| Crystal | Symmetry | System | Theory | Remark | Result |
|---|---|---|---|---|---|
| Mg4La2PtAg | Amm2 | (010) surface, 6.6 Å film | HSE06 | - | density of states within about 0.2 eV of the Fermi level 0.538 states/eV per atom |
| RaCa2As2 | P-3m1 | (11-20) surface, 7.3 Å film | HSE06 | - | theoretical smallest direct gap 1.239 eV |
| SrCu$_2$Al$_3$ | No. 63 | Si substitutional on Al (7-fold site), 1 out of 12 | PBEsol | - | density of states within about 0.4 eV of the Fermi level 0.230 states/eV per atom |
| Zn$_2$WO$_4$ | No. 15 | Ag substitutional on Zn, 1 out of 8 | r2SCAN | - | lattice constant a 8.034 Å; lattice constant b 10.56 Å; lattice constant c 4.787 Å; change in volume per atom -1.110 % |
| orthorhombic perovskite ZnGeO$_3$ | - | - | BLYP | - | theoretical widest gap near the Fermi level 2.238 eV; theoretical gap between filled and empty levels 2.238 eV |
| ordered In$_{0.5}$Ga$_{0.5}$Se$_{0.5}$Te$_{0.5}$ | No. 156 | neutral Se vacancy (site 2 of 3), 36-atom cell, chemical potentials of the pure elements | r2SCAN | doubtful: it includes the strain energy of another functional's geometry | defect formation energy 3.27 eV |
| Ga$_2$AlN$_2$P | No. 156 | In substitutional on Ga (next to 4 N), 1 out of 8 | HSE06 | - | density of states within about 0.4 eV of the Fermi level 0.044 states/eV per atom |
| IrNi5Zn6 | Cmmm | (010) surface, 12.2 Å film | HSE06 | - | work function 4.53 eV |
| HfIrSn | No. 216 | (110) surface, 6.7 Å thick film | HSE06 | - | work function 4.11 eV |
| LaRh$_4$Ge$_2$ | No. 136 | - | PBEsol | - | volume 16.5 Å³ per atom |
| HfZrO | P21/c | Ti substituting for Zr, 1 in 8 | r2SCAN | - | density of states within about 0.4 eV of the Fermi level 0.365 states/eV per atom |
| NaBaIrH$_6$ | No. 216 | Mn substitutional on Ir, 1 out of 4 | r2SCAN | - | lattice constant a 7.764 Å; mean distance from the doped site to its 6 nearest neighbours 1.649 Å; change in volume per atom -0.802 % |